When a near-interface Ga dangling bond (3 × N back bonds) with SH added, SiO2 on polar Al0.25Ga0.75N faces (in the Al0.25Ga0.75N layer, 0.6 Å from its metal-polar (0001) boundary with SiO2 (interface 1)) is calculated with r2SCAN (remark: one site in one model; the site was built around H, so may be tight; a lower structure may be missing; the passivant also bonds to other atoms; the passivant doesn't stay bonded at the defect; the defect moves or rebonds away from this site; not checked against measurements), the Eb (positive = bound) vs. free SH radical, EF = E_VBM of Al0.25Ga0.75N is 1.52 eV. When diffusion of interstitial Cu in cubic CaF2 (path: the lowest for long-range travel, charge +2) is calculated with r2SCAN (remark: a rival form or path lies close; not checked against measurements), the migration volume ΔVm = ∂Em/∂P is 11.9 Å^3. When a bilayer of GaSe-type GaInS2 (S-In-Ga-S from the bottom) on SnS2 in AbC BccB stacking (sites lettered from the bottom, anions in capitals, strained to a common lattice) is calculated with LDA (remark: not checked against measurements), the valence-band maximum (VBM) vs. vacuum above the slab is -6.172 eV and the conduction band edge with respect to the vacuum level above the slab is -5.054 eV. We ran r²SCAN on HSE06 geometries on the complex formed by Ge-site Hf and Ge-site Hf in α-quartz GeO2 [P3_121] (charge +1, spin 1/2, about C1 symmetry, nucleus: Ge with 4 O at 1.72 to 1.75 Å, 3.68 Å from the atom with the most spin) (remark: a lower, rearranged state exists) and found that its Voronoi atomic spin population ρ is -0.001 electrons. When a Zn atom (with a share of the trapped electrons; neighbours O at 1.93, 1.98 and 2.08 Å; nearest metal Zn at 2.43 Å; 1.8 Å from the defect) at an O vacancy (charge 0; the missing O was bonded to 1 Ga and 3 Zn; nearest metals Zn at 1.4 Å, Zn at 1.8 Å, Zn at 1.8 Å, Ga at 3.2 Å and Zn at 3.2 Å) in amorphous gallium-zinc oxide (1:2 Ga:Zn) is calculated with LAK ΔSCF on r²SCAN geometries (remark: not checked against measurements; a learned potential made the glass; includes a lasting rearrangement of the glass), the Zn 2p XPS binding energy shift vs. the mean over Zn atoms in the defect-free film is -0.09 eV. We ran ωB97M(2) with measured sublimation enthalpies and rev-vdW-DF2's formation energy of the solid on the net reaction MoO2Cl2(g) + 5Si2Cl6(g) + 2H2(g) = MoSi2(s) + 8SiCl4(g) + 2H2O(g) (remark: the same calculation in ωB97M-V missed its lab check) and found that its reaction enthalpy ΔH at T = 298 K is -4.24 eV. When Rh(acac)(CO)2 on Rh(211) pre-covered with 11.2 H atoms per nm² (1.78 nm² cell, acac: acetylacetonate) is calculated with rev-vdW-DF2 (remark: this method missed its lab check on clean surfaces; an adsorbed state may be short-lived), the adsorption energy difference from the bare surface (positive if weaker) is 1.11 eV. We ran r2SCAN on ZnO (space group P63mc) doped with 2.6×10²¹ cm⁻³ P (6.25% of the Zn sublattice) (periodic neutral doping, host r2SCAN lattice, single mirror plane at the site, without spin-orbit coupling) (remark: not checked against measurements) and found that its change in energy on doping of the lowest level arising from the conduction band edge splitting is -1.542 eV, its lowest-sublevel spectral weight of the split conduction band minimum (CBM) is 11 %, its doping-induced energy shift of the second level from the bottom of the split CB edge manifold is 0.564 eV and its spectral weight of the second-lowest level formed by splitting of the conduction band edge Ec is 67 %. We ran r²SCAN on HSE06 geometries on the complex formed by F at an interstitial site and Ga-site B in GaN (charge 0, spin 1/2, about Cs symmetry, nucleus: N with 4 Ga at 1.90 to 1.96 Å, 2.63 Å from the atom with the most spin, mean of 2 alike) (remark: in a test radical the isotropic part was over 25% off the all-electron value) and found that its ¹⁴N isotropic hyperfine coupling constant is 7.95 MHz and its nitrogen-14 anisotropic hyperfine parameter (A∥ − a)/2 is 1.93 MHz. We ran r2SCAN on (Mg, Zr)-codoped w-AlN with Mg on 16.7% and Zr on 16.7% of cation sites ((0001) film under -2% biaxial strain, one quasirandom Al32Mg8Zr8N48 supercell, lowest of the unconstrained polarization-reversal paths found, 48 f.u. reversed) (remark: not checked against measurements) and found that its ferroelectric switching barrier is 66.4 meV per formula unit. We ran LAK on r²SCAN geometries on an O atom (bonded to 2 In and 1 Ga at 1.92 to 2.14 Å) in amorphous In-Ga-Zn oxide (In:Ga:Zn = 3:2:1) (defect-free, quenched sample 4) (remark: such values missed their lab check; a learned potential made the glass) and found that its NQCC C_Q for ¹⁷O is 3.99 MHz. We ran DD-RSH-CAM on interstitial Ag in rutile MgF2 [P42/mnm] (remark: a lower state may be missing; less sure for a partly filled d or f shell; the carriers may be the host's own; a charge may not be stable; the host's gap may be too wide; the guest may have taken a host atom's site; this method missed its lab check) and found that its (3+/2+) charge transition level above the VBM is 2.09 eV and its (3+/2+) charge transition level below the CBM is 12.13 eV. We ran PBEsol on rescaled r²SCAN geometries on a free-standing 0.98 nm diameter [0001] nanowire of Al3Ir [P63/mmc] (38 atoms per repeat, as Al28Ir10) (remark: partly reconstructed from the ideal cut; run without spin, though it may be magnetic) and found that its g(EF), electronic density of states per atom at the Fermi level is 0.574 states/(eV atom). When the complex formed by Al-site Mg and Al-site Hf in θ-Al2O3 [C2/m] (charge -1, spin 1/2, on the Al site with 6 O at a mean 1.93 Å and the Al site with 6 O at a mean 1.93 Å, about C1 symmetry, nucleus: Al with 6 O at 1.80 to 1.98 Å, 3.06 Å from the atom with the most spin) is calculated with PBEsol on HSE06 geometries (remark: the isotropic part lacks core polarization), the ²⁷Al Fermi contact coupling A_iso is 82.8 MHz and the axial part b of the aluminum-27 hyperfine interaction (A∥ = A_iso + 2b) is 1.51 MHz. When the dissociation of SiH2Cl2* into SiHCl2* and H* on the Si-terminated (112) surface of tetragonal WSi2 precovered with 14.5 Si/nm² (A = 1.24 nm²) is calculated with rev-vdW-DF2 (remark: the surface itself rearranges; the layer rearranges into a lower form than its reference; the search may have missed a lower arrangement of the layer), the stretched Si-H bond length in the TS geometry (bond breaking) is 1.61 Å, the magnitude of the imaginary frequency at the transition state in the rigid-slab approximation is 69 1/cm, the net charge on the adsorbate at the saddle point (Bader partitioning) is -0.29 e and the zero-point energy contribution to the forward activation barrier is -0.06 eV. When an ordered monolayer of the phosphonic acid C12H27O3P (R-PO(OH)2 → RPO3H* + ½ H2, R = dodecyl) on bare WC(0001), ending in W is calculated with BEEF-vdW on rev-vdW-DF2 geometries (remark: this kind of calculation missed its lab check), the most stable coverage by energy per molecule (among 3.42, 3.9 and 4.55) is 4.55 molecules/nm². We ran LAK on r²SCAN geometries on an O atom (bonded to 2 In and 2 Zn; 3.19 Å from the defect) at an O vacancy (charge 0; the missing O was bonded to 2 In and 1 Zn; nearest metals Zn at 1.7 Å, In at 2.1 Å, In at 2.5 Å, Zn at 2.7 Å and In at 3.0 Å) in amorphous indium-zinc oxide (5:1 In:Zn) (remark: such values missed their lab check; a learned potential made the glass; it may ionize in a larger cell) and found that its NQCC C_Q for ¹⁷O is -2.92 MHz. When one Ni adatom on monolayer MoS2 stretched biaxially by 3% is calculated with r²SCAN+rVV10, the nearest-neighbor S distance at the lowest-energy site is 2.12 Å, the adatom height at the lowest-energy site, relative to the outermost atom of the clean surface is 0.93 Å, the q_Bader at the most stable adsorption site is 0.42 e and the magnitude of the adatom's Hirshfeld magnetic moment (spin only) at the lowest-energy site is 0.00 μB. We ran PBEsol on HSE06 geometries on the complex formed by O-site N and O-site N in ordered Hf0.5Zr0.5O2 [Pc] (polar orthorhombic phase, Hf and Zr in alternating (001) planes, charge state -1, S = 1/2, at the O site with 2 Hf and 1 Zr neighbours (mean 2.11 Å) and the O site with 2 Hf and 2 Zr neighbours (mean 2.19 Å), approximate C1 symmetry) (remark: this charge is never the stable one) and found that its sum of Hf atomic spin populations is 0.01 electrons, its sum of N atomic spin populations is 0.81 electrons, its sum of O atomic spin populations is 0.19 electrons and its sum of Zr atomic spin populations is 0.00 electrons. We ran r²SCAN + harmonic transition-state theory on a regular Si-N bond near the interface of Si3N4 on Si(001) (1.7 Å into the amorphous Si3N4 from interface 2, total charge 0, reaction: among the atoms of Si-N + H2, a step that breaks H-H and forms Si-H and N-H) (remark: one path at one site in one model; a more direct path may be much lower; only H's modes are counted; no tunnelling; not checked against measurements) and found that its ratio of forward rate constants for H and D, kf(H)/kf(D), at 125 °C is 1.7, its ratio of forward rate constants for H and D, kf(H)/kf(D), at 400 °C is 1.8, its factor by which the reverse reaction is faster with hydrogen than with deuterium at 125 °C is 2.8 and its factor by which the reverse reaction is faster with hydrogen than with deuterium at 400 °C is 2.0. We ran HSE06 on Zn-site vanadium in OZn (charge +1, spin 1, about C3v symmetry, nucleus: O with 4 Zn at 1.97 to 2.01 Å, 3.15 Å from the atom with the most spin) and found that its ¹⁷O HFC principal value Aii (lowest in magnitude) is 0.33 MHz, its oxygen-17 hyperfine interaction tensor eigenvalue with the middle absolute value is 0.33 MHz, its ¹⁷O principal hyperfine coupling constant (largest in magnitude) is -0.60 MHz and its core correction A1c to the ¹⁷O Fermi-contact hyperfine coupling is -0.03 MHz. When indiffusion of atomic boron at the cobalt/silicon-terminated CoSi2(110) surface (1.2 B atoms/nm², from the lowest-energy site within 2.15 Å below the surface to the lowest-energy site at a depth of 2.15–4.3 Å) is calculated with rev-vdW-DF2 (remark: not checked against measurements; a host atom moved far off its site; a lower route may have been missed; the saddle leads to a state with a displaced host atom), the overall energy barrier without zero-point correction is 1.57 eV, the zero-point energy correction to the barrier is -0.02 eV and the pre-exp. factor (300 °C) is 7.1e+12 s⁻¹. We ran r²SCAN+rVV10 on a surface F atom (bonded to Si, and to Ta of the adsorbate; 0.5 Å below the adsorbate-free surface's top heavy atom) beside intact adsorbed TaCl5 on α-cristobalite SiO2(101) slab with a surface F density of 4.9 atoms/nm² (adsorbed at an areal density of 0.61/nm²) and found that its length of the F–Si bond is 1.60 Å and its fluorine–tantalum bond distance to the adsorbate is 2.50 Å. We ran RPBE//rev-vdW-DF2 on the reaction Ir(C2H4)2(acac)* → Ir(C2H4)(acac)* + C2H4* on Ir(111) precovered with 2.5 acac per nm² (1.61 nm² cell, acac: acetylacetonate) (remark: the barrier may be far too high, as the path may not begin at the reactant's lowest pose) and found that its apparent activation barrier, referenced to the gas-phase reactant is 5.04 eV.